{"compound": "layered hexagonal (held flat) AlN with compensating vacancies on 4.17% of the cation sites and compensating vacancies on 4.17% of the N sites", "system": "no external stress, supercell composition Al46N46", "method": "r2SCAN+rVV10", "volume per cation site [Å³]": 19.49, "c/a ratio": 1.255}
{"compound": "the gas-phase reaction BH3(thf) → BH3 + THF", "system": "thf: tetrahydrofuran", "method": "CCSD(T)//PBE0-D3(BJ)", "bond dissociation enthalpy at 298 K [kJ/mol]": 86.4}